Computed values

Task: estimate the DFT-r2SCAN result for TiFePtZn (space group F$\bar{4}$3m).
Answer: density of states within about 0.4 eV of the Fermi level 0.301 states/eV per atom

Q: What does DFT-r2SCAN give for RbK2P (space group Fm-3m, no. 225)?
A: The lattice constant a is 7.987 Å, the density is 2.538 g/cm³ and the mean distance to the nearest neighbour is 3.458 Å.